{"compound": "rutile titanium dioxide", "system": "Pt_Ti, charge +1, spin 1/2, about C1 symmetry, nucleus: Ti with 6 O at 1.82 to 2.12 Å, 2.12 Å from the atom with the most spin", "method": "HSE06", "remark": "hardly checked against measurements for such a metal", "A_iso(⁴⁷Ti) [MHz]": 2.00, "axial component of the ⁴⁷Ti hyperfine tensor, (A∥ − a_iso)/2 [MHz]": -0.16}